With DFT (PBEsol), we obtain for NiCo$_4$Ru (No. 38) a computed band gap of 0.00 eV.

With r2SCAN meta-GGA, we obtain for SnGe$_2$SeTe$_2$ (No. 8) (uniaxially strained by +1.5% along [010], zero transverse strain) a mean distance to the nearest neighbour of 2.748 Å and a shortest distance from Ge to its first shell of neighbours of 2.622 Å.

With DFT (PBEsol), we obtain for MgCaO$_4$ (No. 148) (P$\bar{1}$ site ordering, fraction of unlike pairs = 50%) a formation energy of -1.88 eV per atom.

Calculations on CrTiSb (No. 62) with AM05 yield a density of states within about 0.4 eV of the Fermi level of 0.897 states/eV per atom and a largest spin moment on one atom of 1.677 μB.

Experimentally, SnSb (B1, Fm-3m) has a density of 6.94 g/cm³. With r²SCAN+rVV10, we obtain for SnSb (tin antimonide) (No. 160) a density of 5.774 g/cm³, a mean distance to the nearest neighbour of 2.839 Å, a lattice constant a of 4.352 Å, a lattice constant c of 25.30 Å and a mean distance from the Sn site to its 4 nearest neighbours of 2.840 Å.

Calculations on NbTi$_3$Se$_3$Te$_5$ (No. 156) with rev-vdW-DF2 yield a formation energy of -0.72 eV per atom.

Calculations on AlRb$_3$F$_6$ (No. 139) with r2SCAN meta-GGA yield a computed smallest direct gap of 6.415 eV.

With SevenNet-l3i5 (machine-learned potential), we obtain for RuHf$_3$Ba$_4$O$_{12}$ (No. 123) a volume of 14.5 Å³ per atom.

Experiment gives YCrO3 (Pnma) an ordered moment of 2.96 μB (for Cr, 4.2 K). Calculations on YCrO$_3$ (yttrium orthochromite) (No. 62) with DFT (PBEsol) (remark: not the ground state) yield a hole mass (harmonic mean over directions) of 2.157 m_e and a largest spin moment on one atom of 2.728 μB.

Calculations on MnMg$_4$Se$_4$Te (No. 82) with DFT-LDA yield a formation energy of -0.90 eV per atom.

Calculations on W$_3$Ta$_2$Nb$_3$ (No. 71) with r2SCAN meta-GGA yield a formation energy of -0.03 eV per atom.

With DFT (PBEsol), we obtain for Zn$_2$SnPbTe$_4$ (No. 156) a computed band gap of 0.26 eV.